Zn$_{2}$MgSe$_{3}$ in Cc, start: r²SCAN
functional: G0W0@r2SCAN
difference between the direct and fundamental band gaps (G0W0 from r2SCAN): 0.00 eV